Crystal & System & Functional & Remark & Energy of the highest point on the proposed reaction path with respect to the isolated adsorbed products [eV] \\
\hline
the reaction Si2H6* → 2 SiH3* on Mo(110) precovered with 7.1 F per nm² & 1.12 nm² cell & r²SCAN+rVV10//rev-vdW-DF2 & the same calculation in rev-vdW-DF2 missed its lab check on clean surfaces' barriers; the layer rearranges into a higher form than its reference, and a lower one may exist; an adsorbed state may be short-lived; no saddle, and the path may rise further & 0.40 \\
reaction Co(CO)2* → Co(CO)* + CO* on Al/Co-terminated CoAl(110) precovered with 5.5 AlCl per nm² & lateral cell area: 0.91 nm² & r²SCAN+rVV10//rev-vdW-DF2 & the same calculation in rev-vdW-DF2 missed its lab check on clean surfaces' barriers; no saddle, as the path falls straight to the products; the slab's lower magnetic state isn't used; the top lies below the separated reactants or products & 0.29 \\